Calculated properties

formula  symmetry  system  theory  result
LaUO4  Fddd  -  DFT-r2SCAN  computed energy band gap 1.02 eV
Dy3Se4  I-43d  (332) face  r2SCAN+rVV10  surface energy per unit area 0.76 J/m²
Na2Fe2Ge2N  C2/m  -  DFT-r2SCAN  maximum magnetic moment on an individual atom 2.23 μB; magnetization 0.00 T; absolute value of the spin polarization at E_F 0.00 %; energy by which FM order is favored over the best competing order -250 meV per magnetic atom
NbSe4  P4/mcc  -  r2SCAN+rVV10  bulk elastic modulus 60 GPa